| Crystal | Space group | Method | Magnetization M [μ_B/atom] |
|---|---|---|---|
| ReHfSi | P6̄2m, #189 | r2SCAN | 0.00 |